## amorphous Al2O3 surface at a coverage of 7.2 OH per nm², surface Al atom (bonded to 5 O, and to N of the adsorbate; 1.8 Å below the adsorbate-free surface's top heavy atom) beside intact adsorbed NMe3, 0.90 nm⁻² coverage
r2SCAN ΔSCF on r2SCAN+rVV10 geometries results
remark: one small patch, and a learned potential made the glass; the surface is metastable, as it has a lower form
Al 2p3/2 binding energy shift relative to the substrate peak: 0.58 eV
Al 2p3/2 CLS in the initial-state approximation, relative to the substrate peak: 0.55 eV
ΔBE_final(Al 2p3/2) vs. substrate peak: 0.03 eV